Calculated properties

At the DFT-PBEsol level, intermetallic Ta3Pd2PtIn3 in No. 189 (remark: without LO-TO splitting) shows a maximum zone-center phonon frequency (no LO-TO splitting) of 202 cm⁻¹.

At the PET-OMat-S (machine-learned potential) level, Al3In2PAs4 in No. 44 (remark: without LO-TO splitting) shows a maximum zone-center phonon frequency (no LO-TO splitting) of 386 cm⁻¹.

At the EAM (force field) level, TiPt2Al5 in P2/m (remark: without LO-TO splitting) shows a maximum zone-center phonon frequency (no LO-TO splitting) of 333 cm⁻¹.

According to PET-MAD-S 1.6 (machine-learned potential), intermetallic Pt3AuSn8 in No. 148 (remark: without LO-TO splitting) has a maximum zone-center phonon frequency (no LO-TO splitting) of 166 cm⁻¹.

According to PET-OMAD-S (machine-learned potential), Zr3MoC4 (zirconium molybdenum carbide) in No. 139 (remark: without LO-TO splitting) has a maximum zone-center phonon frequency (no LO-TO splitting) of 645 cm⁻¹.

According to DFT-PBEsol, intermetallic Gd9ZnGa2 in No. 65 (remark: without LO-TO splitting) has a maximum zone-center phonon frequency (no LO-TO splitting) of 150 cm⁻¹.

At the PET-OMat-S (machine-learned potential) level, intermetallic NiCu10Al3 in No. 156 (remark: without LO-TO splitting) shows a maximum zone-center phonon frequency (no LO-TO splitting) of 332 cm⁻¹.

At the SevenNet-l3i5 (machine-learned potential) level, intermetallic MnRu2Al3 in No. 123 (remark: without LO-TO splitting) shows a maximum zone-center phonon frequency (no LO-TO splitting) of 355 cm⁻¹.

At the PET-OMat-S (machine-learned potential) level, hcp Au in P63/mmc (remark: without LO-TO splitting) shows a maximum zone-center phonon frequency (no LO-TO splitting) of 135 cm⁻¹.

At the PET-MAD-S 1.6 (machine-learned potential) level, LaAu4In2 in I4/mmm (remark: without LO-TO splitting) shows a maximum zone-center phonon frequency (no LO-TO splitting) of 200 cm⁻¹.

At the PET-OMat-S (machine-learned potential) level, intermetallic SrV2Al9 in No. 191 (remark: without LO-TO splitting) shows a maximum zone-center phonon frequency (no LO-TO splitting) of 373 cm⁻¹.

According to PET-OMat-S (machine-learned potential), intermetallic Nb4Cd3 in No. 139 (remark: without LO-TO splitting) has a maximum zone-center phonon frequency (no LO-TO splitting) of 215 cm⁻¹.